Simulation summary

We ran r2SCAN on MgCu2-type BaPd2 and found that its density is 9.04 g/cm³, its energy above competing phases is -73 meV/atom, its cohesive energy is 4.06 eV/atom and its states at Fermi level is 0.19 per eV per atom.